Simulation summary

With PBEsol + transition-state theory with r²SCAN vibrations, we obtain for NiAl₃ [#62] (Ni-rich by 0.2 at.%) (remark: the same calculation in r2SCAN missed its lab check on diffusion in compounds; leaves out a mechanism that could be faster; a lower path may exist) an activation energy for net-transport (not tracer) diffusion of Ni along the b axis at 300 °C of 1.16 eV, a log10 of the mass-transport (non-tracer) diffusion coefficient of Ni along the b axis in cm²/s at 100 °C of -19.4, a log10 of the mass-transport (non-tracer) diffusion coefficient of Ni along the b axis in cm²/s at 300 °C of -13.9 and a log10 of the mass-transport (non-tracer) diffusion coefficient of Ni along the b axis in cm²/s at 400 °C of -12.4.